formula & space group & case & functional & remark & result & observed \\
\hline
CrB-type YGe & Cmcm & (100) surface, 10.6 Å film & DFT (r2SCAN) & - & surface energy 1.61 J/m² & - \\
intermetallic Pt$_{12}$Ni$_{3}$Cu & P4/mmm & substitutional Ag impurity at the Pt site (site 3 of 5), 4.17% Ag & DFT-PBEsol & - & lattice constant a 3.827 Å; lattice constant c 15.37 Å; mean distance from the doped site to its 12 nearest neighbours 2.719 Å; change in volume per atom 0.254 % & - \\
Mo$_{3}$GaSe$_{3}$ (molybdenum gallium selenide) & P6$_{3}$/m & substitutional Zn impurity at the Ga site, 1 in 4 & DFT (LDA) & doubtful: it includes the strain energy of another functional's geometry & substitution energy 0.55 eV & - \\
Na$_{2}$Mn$_{3}$Cl$_{8}$ (sodium manganese chloride) & R$\bar{3}$m & - & DFT (r2SCAN) & - & largest spin moment on one atom 4.538 μB & - \\
KInH & R-3m & Ba substituting for K, 1 in 8 & PET-MAD-S 1.6 (machine-learned potential) & - & substitution energy -0.64 eV & - \\
ZrTi6SnSi3 & R3m & - & DFT-PBEsol & - & formation energy -0.65 eV per atom & - \\
intermetallic Ag$_{5}$In$_{2}$Sn$_{2}$ & P$\bar{1}$ & - & DFT (r2SCAN) & - & density of states within about 0.2 eV of the Fermi level 0.256 states/eV per atom & - \\
intermetallic Nb$_{4}$Mo$_{5}$ & P$\bar{3}$m1 & neutral Mo vacancy defect (next to 8 Nb), 36-atom cell & DFT (r2SCAN) & - & density of states within about 0.4 eV of the Fermi level 0.602 states/eV per atom & - \\
1T-SnSe2 & P-3m1 & - & r2SCAN+rVV10 & - & lattice constant a 3.829 Å; lattice constant c 6.235 Å & a = 3.81, c = 6.14 Å (single crystal) \\
Na$_{3}$Sr$_{2}$CaSb$_{2}$Bi & Amm2 & (010) surface, 13.9 Å film & hybrid DFT (HSE06) & - & ionization energy 2.86 eV & - \\
InAl$_{2}$N$_{2}$As & Cm & neutral Al vacancy defect (site 1 of 4), 36-atom cell & hybrid DFT (HSE06) & doubtful: a label or description may not fit the structure that was computed & density of states within about 0.4 eV of the Fermi level 0.058 states/eV per atom & - \\
HgGa2Se3Te & P1 & neutral Se-on-Hg antisite, 35-atom cell & hybrid DFT (HSE06) & - & mean outward shift of the defect site's first shell of neighbours 0.060 Å; largest shift of a host atom 0.230 Å & - \\
Ag$_{2}$BiSbSe$_{4}$ & Imma & substitutional As impurity at the Se site (next to 3 Ag, 1 Bi and 2 Sb), 1 in 16 & r2SCAN+SOC & doubtful: it includes the strain energy of another functional's geometry & substitution energy 0.83 eV & - \\
211 MAX phase Nb$_{2}$AlC & - & substitutional Se impurity at the C site, 1 in 8 & DFT-PBEsol & - & substitution energy 3.62 eV & - \\
NbFe$_{2}$Te$_{3}$ (niobium iron telluride) & P2$_{1}$/m & - & r2SCAN+rVV10 & - & calculated band gap 0.00 eV & - \\
Cs$_{2}$MoF$_{6}$ (cesium molybdenum fluoride) & P$\bar{3}$m1 & neutral Cs vacancy defect, 27-atom cell & SCAN+rVV10 & - & net spin moment of the cell 4.998 μB; largest spin moment on one atom 1.419 μB & - \\
magnesium aluminium oxide spinel & Fd$\bar{3}$m & substitutional Cu impurity at the Mg site, 25% Cu & DFT (r2SCAN) & - & net spin moment of the cell 1 μB; largest spin moment on one atom 0.713 μB & - \\
Mg2ZrRh & I4/mmm & (100) surface, 8.6 Å film & DFT (r2SCAN) & - & surface energy 1.29 J/m² & - \\
intermetallic NbMnIrAl & F$\bar{4}$3m & (110) surface, 10.7 Å film & PET-OMat-S (machine-learned potential) & - & surface energy 2.14 J/m² & - \\
intermetallic TiNiCu$_{2}$ & P2$_{1}$/m & (010) surface, 5.6 Å film & DFT (LDA) & - & work function 4.27 eV & - \\
TaNi$_{9}$Sb$_{2}$ (tantalum nickel antimonide) & P4/mmm & substitutional Nb impurity at the Ta site, 1 in 4 & PET-OMat-S (machine-learned potential) & - & substitution energy 0.38 eV & - \\
SrIn$_{2}$SnO$_{6}$ (strontium indium tin oxide) & R$\bar{3}$ & (11$\bar{2}$0) surface, 11.1 Å film & DFT (LDA) & doubtful: it includes the strain energy of another functional's geometry & surface energy 1.28 J/m² & - \\
Ta2NbRu & Fm-3m & - & hybrid DFT (HSE06) & - & calculated band gap 0.00 eV & - \\
NbW$_{2}$MoSe$_{8}$ (niobium tungsten molybdenum selenide) & Cm & neutral Nb on the W site (site 2 of 2), 24-atom cell & r2SCAN+D3(BJ) & - & density of states within about 0.4 eV of the Fermi level 0.419 states/eV per atom & - \\